{"compound": "diffusion of the interstitial O along the coincidence interface of RuAl(110) with Ta-terminated WC-type TaN(0001)", "system": "6:10 coincidence cell, rotation angle 24.7°, TaN strained by 1.6% and -0.5%", "method": "GGA-PBEsol", "remark": "the same calculation in r2SCAN missed its lab check; an idealized interface", "migration energy along [001] [eV]": 1.79, "migration energy along [1-10] [eV]": 1.80, "lowest-direction migration energy relative to bulk [eV]": 0.41, "migration barrier in the easiest direction minus the bulk's, plus the segregation energy [eV]": -1.46}
{"compound": "diffusion of the interstitial N along the coincidence interface of Al3Sc(111) with Si-terminated 3C-SiC(111)", "system": "4:13 coincidence cell, rotation angle 13.9°, SiC strained by 4.1% and 4.1%", "method": "RPBE", "remark": "the same calculation in r2SCAN missed its lab check; an idealized interface", "migration energy along [10-1] [eV]": 2.13, "migration energy along [-12-1] [eV]": 2.13, "lowest-direction migration energy relative to bulk [eV]": 1.23, "migration barrier in the easiest direction minus the bulk's, plus the segregation energy [eV]": -0.38}